Computed values

At the r2SCAN+rVV10 level, the etch step (*O)2SiF2 + Cl2(g) → (*O)SiClF2 + *OCl (Cl2 breaking the Si-O back bond; once the site has reacted with 1 HF) on amorphous SiO2 with 1.4 free OH per nm² (at the Si that starts bonded to F at 1.58, F at 1.58, O at 1.59 and O at 1.60 Å, whose 1.59 Å bond breaks, 1.45 nm² cell) (remark: this method missed its lab check on barriers; a lower path may exist; one patch of a glass that a learned potential made; one site of one small amorphous model; the surface is metastable, as it has a lower form) shows an activation energy from the adsorbed state of 2.98 eV, a ΔE‡ measured from the separated reactants of 2.60 eV, a backward barrier of 1.32 eV and an Ea,overall (largest value of later-state energy minus earlier-state energy) of 2.98 eV.

At the RPBE//r2SCAN+rVV10 level, the reaction O-H* + O-Hf(NEtMe)3* → (O)2Hf(NEtMe)2* + HNEtMe (later ligand exchange; following O-H* + Hf(NEtMe)4 → O-Hf(NEtMe)3* + HNEtMe; the grafted Hf is bonded to two O of the surface) on m-HfO2(-111) surface with mixed hydroxylation, 2.3 bridging and 2.3 terminal OH per nm² (1.31 nm² surface cell) (remark: r2SCAN+rVV10 missed its lab check on barriers; a higher saddle may lie on the way) shows an E_act of 0.92 eV, an energy barrier of the reverse surface reaction, from adsorbed products of 0.62 eV and an overall activation energy, largest rise from any state to a later one, with desorption included of 0.92 eV.

At the HSE06-D3(BJ)//r2SCAN+rVV10 level, the etch step (*Si)2(*SiH)SiF + HF(g) + H2O(g) → (*Si)(*SiH)SiF2 + *SiH + H2O(g) (HF breaking the Si-Si back bond, with H2O as the proton's relay; biaxially strained by -2%) on Si(100)-(2×1), with one H on each dimer atom (1.14 nm² cell) (remark: r2SCAN+rVV10 missed its lab check on barriers; a higher saddle may lie on the way; the saddle covers only a later part of the step) shows an activation energy from the adsorbed state of 1.43 eV and a ΔE‡ measured from the separated reactants of 0.65 eV.

At the RPBE//r2SCAN+rVV10 level, the reaction H* + H* → H2(g) (recombinative desorption) at the two atoms of one dimer (Si-H and Ge-H) on H-covered Si(001)-2×1 (2.36 nm² cell) (remark: r2SCAN+rVV10 missed its lab check on barriers; a higher saddle may lie on the way; other bonds change too; the surface rearranged as it relaxed) shows an E_act of 2.09 eV and an energy barrier of the reverse surface reaction, from adsorbed products of 0.68 eV.

At the r2SCAN+rVV10 level, the reaction SiH4(g) → SiH3* + H* (dissociative adsorption; SiH3 goes to the Sn atom and H to the Ge atom) at the two atoms of one dimer (bare Ge and bare Sn) on unpassivated, adsorbate-free Ge(001) surface, 2×1 (2.56 nm² surface cell) (remark: this method missed its lab check on barriers; the saddle covers only part of the step) shows an activation energy from the adsorbed state of 0.45 eV and an apparent barrier referenced to separated reactants of 0.11 eV.

At the r2SCAN+rVV10 level, the etch step (*N)SiF3 + HCl(g) → *NH + SiClF3(g) (HCl breaking the last Si-N back bond; once the site has reacted with 2 HF) on amorphous Si3N4 with 4.3 F and 4.3 NH per nm² (at the Si that starts bonded to F at 1.57, F at 1.57, F at 1.58 and N at 1.68 Å, whose 1.68 Å bond breaks, 1.16 nm² cell) (remark: this method missed its lab check on barriers; its edge-sharing tetrahedra may be unusually reactive; one patch of a glass that a learned potential made; one site of one small amorphous model; the reference surface relaxed to a lower form; the surface is metastable, as it has a lower form) shows an activation energy from the adsorbed state of 0.95 eV, a ΔE‡ measured from the separated reactants of 0.60 eV and a backward activation energy Ea,b (adsorbed products as reference) of 0.82 eV.

At the rev-vdW-DF2//r2SCAN+rVV10 level, the reaction Sb (adatom) + Si (top layer) → Sb (top layer) + Si (adatom) (an adatom's exchange into the top layer) on biaxially strained (−3.0%) clean Si(001)-(2×1) (2.22 nm² surface cell) (remark: not checked against measurements) shows an E_act of 0.98 eV and a reverse activation barrier Ea(rev) of 1.14 eV.

According to optB88-vdW//r2SCAN+rVV10, the reaction Ru(chd)(CO)3 → Ru(chd)(CO)2* + CO (Ru(chd)(CO)3 = tricarbonyl(1,3-cyclohexadiene)ruthenium) on amorphous Al2O3 film surface with an areal OH density of 7.2/nm² (1.11 nm² supercell) (remark: r2SCAN+rVV10 missed its lab check on barriers; one patch of a glass that a learned potential made; other bonds change too; the slab has a lower form) has an activation barrier from the adsorbed state of 1.44 eV and a transition-state energy referenced to the reactants at infinite separation of 0.36 eV.

At the HSE06-D3(BJ)//r2SCAN+rVV10 level, the reaction Si-H* + MoO2Cl2 → Si-Cl* + MoHO2Cl on 4H-SiC(0001), with one H on each top Si atom (0.98 nm² cell) (remark: r2SCAN+rVV10 missed its lab check on barriers; on the hexagonally stacked one of this polytype's two terraces) shows an activation barrier from the adsorbed state of 1.48 eV and a transition-state energy referenced to the reactants at infinite separation of 0.99 eV.

At the HSE06-D3(BJ)//r2SCAN+rVV10 with a ωB97M-V cluster correction level, the etch step (*Ge)2(*GeH)GeH + H2O(g) + H2O(g) → (*Ge)(*GeH)GeH(OH) + *GeH + H2O(g) (H2O breaking the Ge-Ge back bond, with a second H2O as the proton's relay) on (2×1) Ge(100) with one hydrogen atom chemisorbed on each atom of the surface dimers (1.28 nm² surface cell) (remark: r2SCAN+rVV10 missed its lab check on barriers) shows an activation energy from the adsorbed state of 2.21 eV, a ΔE‡ measured from the separated reactants of 1.59 eV, a backward activation energy Ea,b (adsorbed products as reference) of 1.22 eV and an overall activation energy (maximum energy rise from any state to any later state, desorption included) of 2.21 eV.

At the HSE06-D3(BJ)//r2SCAN+rVV10 level, the reaction Bi (adatom) + P (top layer) → Bi (top layer) + P (adatom) (an adatom's exchange into the top layer) on unpassivated clean GaP(110) surface (1.25 nm² surface cell) (remark: not checked against measurements; a lower path may exist) shows an E_act of 2.00 eV and a reverse activation barrier Ea(rev) of 0.86 eV.

According to r2SCAN+rVV10, the reaction O-H* + butanal → O-(butanal·H)* on hydroxylated ZrO2(-111) in the monoclinic phase, with 4.5 bridging OH/nm² (1.33 nm² supercell) (remark: this method missed its lab check on barriers; includes a rearrangement of the surface) has an activation barrier from the adsorbed state of 0.63 eV.

According to r2SCAN+rVV10, the reaction C2H5O* + H2 → EtOH + H* at a full inhibitor layer of ethanol (bound by EtOH → C2H5O* + ½ H2; 4.7 per nm²) on clean Cu(111) surface (1.48 nm² supercell) (remark: this method missed its lab check on layers' densities and losses) has an activation barrier from the adsorbed state of 0.44 eV, a transition-state energy referenced to the reactants at infinite separation of 0.42 eV, an energy change of reaction from isolated reactants to adsorbed products of -0.48 eV, a reaction energy between isolated reactants and isolated products of 0.17 eV and a gaseous product desorption energy of 0.64 eV.

At the r2SCAN+rVV10 level, the reaction EtI → I* + C2H5* (EtI = iodoethane) on bare Mo(110) (1.12 nm² cell) (remark: this method missed its lab check on barriers; a lower path may exist) shows an activation barrier from the adsorbed state of 0.09 eV and a transition-state energy referenced to the reactants at infinite separation of -1.47 eV.

At the RPBE//r2SCAN+rVV10 level, the reaction Hhfac → hfac* + H* (by O-H scission; Hhfac = hexafluoroacetylacetone (enol)) on clean W(110) surface (1.13 nm² supercell) (remark: r2SCAN+rVV10 missed its lab check on barriers) shows an activation barrier from the adsorbed state of 0.99 eV and a transition-state energy referenced to the reactants at infinite separation of -0.12 eV.

According to rev-vdW-DF2//r2SCAN+rVV10, the etch step *NH2 + *NH → *N + NH3(g) (NH3 forming from NH2 and a neighbouring NH; once the site has reacted with 3 HCl) on adsorbate-free AlN(10-10) (0.93 nm² surface cell) (remark: not checked against measurements; the initial surface may have a lower form) has an E_act of 2.96 eV and a transition-state energy relative to the adsorbed products of 0.29 eV.